Computed values

Task: estimate the harmonic transition-state theory on rev-vdW-DF2 result for the elementary step MoO2Cl* + * → MoOCl* + O* on Mo(111) (remark: this method missed its lab check on barriers).
Answer: log10 of the forward rate coefficient in s⁻¹ at 200 °C 3.6, log10 of the forward rate coefficient in s⁻¹ at 300 °C 5.3, log10 of the forward rate coefficient in s⁻¹ at 400 °C 6.5 and log10 k_b (s⁻¹ per site, unit coverages) at 300 °C 7.7

Task: estimate the r2SCAN result for the recoil ejection of SiF from the surface of dimerized Si(100) (2×1) carrying 6.8 F atoms/nm² on former Cl sites of an adlayer of one Cl per dimer atom (kick along the outward normal to the group SiF as a whole, which has 3 Si-Si bonds to the surface and whose Si lies 1.51 Å below the highest atom, 1.18 nm² cell at 0 K) (remark: Bader's method divides the host's own bonds unreliably).
Answer: Bader partial charge on the recoil silicon atom before it is kicked 0.82 e and average Bader charge on the bonded Si neighbours prior to recoil 0.26 e

Task: estimate the r2SCAN result for the tin-fluorine pair (Sn(Ga)–F(i)) in InGaZnO4 [P2/m] (with its cations ordered, in its lowest form at each charge) (remark: not checked against measurements).
Answer: ΔV_rel (q = +1, E_F = E_V) 18.9 Å3 and relaxation volume for q = +1, E_F at the CBM 22.1 Å3

Task: estimate the r2SCAN+rVV10 result for a surface W atom (bonded to 10 W, and to 2 F of the adsorbate; level with the adsorbate-free surface's top heavy atom) beside reacted SF6 (split into FS (on W) and 5 × F (on W)) on clean (110) surface of tungsten (coverage 0.88 per nm²) (remark: other products may be lower).
Answer: min. W-W bond distance 2.66 angstrom, W-W bond length (max) 3.28 angstrom, min. W-F bond length (F in adsorbate) 2.11 angstrom and max. W-F bond length (substrate-adsorbate) 2.37 angstrom

Q: What does r2SCAN give for an O atom (bonded to 1 Ga and 2 Zn; 3.25 Å from the defect) at an O vacancy holding one H (charge -1; as H on metal; the missing O was bonded to 2 Ga and 1 Zn; nearest metals Ga at 1.7 Å, Zn at 1.8 Å, Ga at 2.5 Å, Zn at 3.1 Å and Zn at 3.3 Å) in amorphous Ga-Zn oxide (Ga:Zn = 1:5) (remark: not checked against measurements; a learned potential made the glass; metals trap two of the electrons, and in HSE06 such forms are almost never as stable as charge +1; without the cell's charged background, about 0.2 eV higher per unit of positive charge; with the core hole its sign may differ)?
A: The initial-state O 1s binding energy relative to the average for oxygen in the defect-free film is -0.44 eV and the O 1s binding energy shift without final-state effects, relative to the same atom in the absence of the defect is 0.06 eV.

Task: estimate the CCSD(T)//ωB97X-D3(BJ) result for gaseous BMe3(OH2) (name: aquatrimethylboron) (remark: not checked against measurements).
Answer: vertical IE 10.29 eV and adiabatic ionisation potential (AIP) 8.75 eV

Q: What does r2SCAN+rVV10 give for the etch step (*Br)2(*O)3AlBr → the surface without it + AlBr3(g) (AlBr3 leaving; once the site has reacted with 3 HBr) on bare α-Al2O3(0001) (1.37 nm² cell) (remark: other bonds change too)?
A: The zero-point correction to the reaction energy (to the separated products) is 0.00 eV.

Q: What does r2SCAN give for V_O–H complex near the a-HfO2/a-InGa3Zn2O8 interface (5.8 Å into the amorphous HfO2 from interface 1) (remark: one site in one model; shallow levels aren't counted; the passivant doesn't stay bonded at the defect)?
A: The stable defect charge from VBM to CBM of amorphous InGa3Zn2O8 is 3 e.

Task: estimate the r2SCAN+rVV10 result for the reaction O-H* + Ru(tmm)(CO)3 → O-Ru(CO)3(tmm·H)* (Ru(tmm)(CO)3 = tricarbonyl(trimethylenemethane)ruthenium) at a full inhibitor layer of (dimethylamino)trimethylsilane (bound by SiMe3(NMe2) + H* → SiC3H9* + C2H7N; 2.8 per nm²) on amorphous SiO2 surface bearing 4.1 OH groups per nm² (1.45 nm² cell) (remark: an unconfirmed saddle; one patch of a glass that a learned potential made; the slab has a lower form).
Answer: q_Bader of the reacting O atom at the transition state -1.52 e, q_Bader of the reacting H atom at the transition state 0.28 e, q_Bader of the reacting Ru atom at the transition state 0.98 e and q_Bader of the reacting C atom at the transition state -0.18 e

Task: estimate the LC-ωPBE-D3(BJ)/SMD//B3LYP-D4 with no outer waters and a literature proton hydration energy result for the acid–base equilibrium [Ce(C6H5O2)(H2O)7]²⁺ ⇌ H⁺ + [Ce(C6H4O2)(H2O)7]⁺ in aqueous medium (ligand, in any protonation state: catecholate) (remark: the same calculation in ωB97M-V/SMD missed its lab check; the method's mean absolute error on like measurements is 4.1 log units).
Answer: pKa value at 25 °C 9.0

Task: estimate the rev-vdW-DF2 result for a cyclo[C(CH3)(SiI2)CHCHCHCH] adsorbate on PtSi(011) with Si termination (axes b < a < c).
Answer: net adsorbate charge (Bader partitioning of the electron density) -0.80 e, change in work function due to adsorption of one adsorbate per 1.58 nm² -0.50 eV and upper end of the adsorbate's harmonic vibrational spectrum 3100 cm^-1

Task: estimate the scalar-relativistic Hartree-Fock result for an isolated neutral Be–As atom pair (lowest electronic state found, head-on collision, by centre-of-mass energy) (remark: not checked against measurements).
Answer: turning-point distance for a collision energy of 1000 eV 0.3126 angstrom and turning-point distance for a collision energy of 3000 eV 0.1879 angstrom

Q: What does PBEsol on r2SCAN+rVV10 geometries give for an unsupported (110) slab of rutile TiO2 (space group P42/mnm) containing 4 cation layers (2×1 cell, with 4 HF taken up on each face per 38 Å² cell) (remark: not checked against measurements; these methods wrongly put other TiO2 phases below rutile)?
A: The ΔE vs. bulk rutile (P42/mnm) + free HF at 0 K is -305.2 meV per cation.

Q: What does LAK give for C49 HfSi2 [Cmcm] (r2SCAN structure, axes c < a < b)?
A: The G/A (ballistic) across (111) is 0.387 ×10¹⁵ S/m².

Q: What does ωB97M-V/SMD//B3LYP-D4 with 12 explicit outer waters plus a DLPNO-CCSD(T) correction found without them give for the addition of one HO2⁻ ligand to [Ga(HO2)2(H2O)4]⁺ in water to form neutral [Ga(HO2)3(H2O)2] with loss of 2 H2O (ligand, in any protonation state: peroxide) (remark: the same calculation in ωB97M-V/SMD missed its lab check; the method's mean absolute error on like measurements is 2.3 log units)?
A: The log10 K_assoc at T = 25 °C is 4.3.

Q: What does PBEsol give for HfO2 [P21/c] (baddeleyite structure, axes a < b < c, β = 100°, in hydrostatic tension)?
A: The mean stress σ_m in hydrostatic tension at 0.8% mean normal strain is 4.68 GPa, the mean stress σ_m in hydrostatic tension at 1.4% mean normal strain is 8.09 GPa, the mean stress σ_m in hydrostatic tension at 1.7% mean normal strain is 9.69 GPa, the mean stress σ_m in hydrostatic tension at 2% mean normal strain is 11.2 GPa, the mean stress σ_m in hydrostatic tension at 2.5% mean normal strain is 13.3 GPa and the mean stress σ_m in hydrostatic tension at 3% mean normal strain is 14.4 GPa.

Q: What does r2SCAN-D4//ωB97X-D3(BJ) give for the reaction C2F5Cl(g) + e⁻ → CF2Cl(g) + CF3⁻(g) (parent molecule: chloropentafluoroethane) (remark: not checked against measurements)?
A: The thermochemical reaction threshold ΔE(0 K) is 2.09 eV.

Task: estimate the rev-vdW-DF2//r2SCAN+rVV10 result for the reaction SnCl2(g) → SnCl2* (addition to dangling bonds; the Sn atom bridges the two sites) at the two atoms of one dimer (bare Ge and bare Ge) on otherwise H-passivated Si(001)-(2 × 1) surface (2.36 nm² cell) (remark: not checked against measurements; one of the step's bonds has already formed).
Answer: ΔE_ads of the pre-reaction complex (negative when bound) -1.15 eV

Task: estimate the a mean-field microkinetic model on rev-vdW-DF2 (worse than guessing on published processes) result for thermal atomic layer deposition of Rh on Rh(111) using RhF6 and 1,3-cyclohexadiene (doses: 10 Pa for 2 s then 100 Pa for 10 s, with 5 s purges, chd: 1,3-cyclohexadiene) (remark: this model missed its lab check; saturation is unsure, as dense layers rebuild the surface; no growth of Rh, with solid RhF3 favoured; that may be false, as this functional puts deposition too far uphill).
Answer: net GPC (Rh, 200 °C) 0.00 atoms/nm², net GPC (Rh, 300 °C) 0.00 atoms/nm² and net GPC (Rh, 400 °C) 0.00 atoms/nm²

Task: estimate the PBEsol on rescaled r2SCAN geometries result for a free-standing 0.37 nm thick (101) film of CuAl2 [I4/mcm] (6 atomic layers, both faces Al-terminated and cut 0.34 Å above the next Cu layer) (remark: not checked against measurements).
Answer: excess energy with respect to bulk at 0 K 0.649 eV per atom and energy relative to bulk, normalised to the nominal surface area (T = 0 K) 1.35 J m-2

Q: What does rev-vdW-DF2 give for AlH(CH3)Br adsorbed on Al3Sc(111) exposing both Al and Sc atoms (remark: some starts fell apart, so it may be short-lived)?
A: The change in zero-point vibrational energy (ZPVE) upon adsorption is 0.01 eV, the net adsorbate charge (Bader partitioning of the electron density) is -0.97 e, the change in work function due to adsorption of one adsorbate per 1.16 nm² is 0.00 eV and the upper end of the adsorbate's harmonic vibrational spectrum is 3026 cm^-1.

Q: What does scalar-relativistic Hartree-Fock give for an isolated neutral Na–Se atom pair (lowest electronic state found, head-on collision, by centre-of-mass energy) (remark: not checked against measurements)?
A: The turning-point distance for a collision energy of 1000 eV is 0.4545 angstrom and the turning-point distance for a collision energy of 3000 eV is 0.2994 angstrom.

Task: estimate the r2SCAN result for an In atom (bonded to 5 O at 2.09 to 2.27 Å) in a-In–Ga–Zn–O with cation ratio In:Ga:Zn = 3:1:2 (defect-free, quenched sample 1) (remark: such values missed their lab check, which had only other elements; a learned potential made the glass).
Answer: C_Q(¹¹⁵In) 254 MHz and electric-field-gradient (EFG) asymmetry η 0.74

Q: What does LAK on r2SCAN geometries give for an O atom (bonded to 3 In; 2.50 Å from the defect) at an O vacancy holding one H (charge -1; as H on metal; the missing O was bonded to 1 In, 1 Ga and 1 Zn; nearest metals Ga at 1.4 Å, In at 1.8 Å, Zn at 2.2 Å, In at 3.2 Å and Zn at 3.3 Å) in amorphous In-Ga-Zn oxide (In:Ga:Zn = 4:2:3) (remark: such values missed their lab check; a learned potential made the glass; it may ionize in a larger cell; metals trap two of the electrons, and in HSE06 such forms are almost never as stable as charge +1)?
A: The NQCC C_Q for ¹⁷O is 5.89 MHz.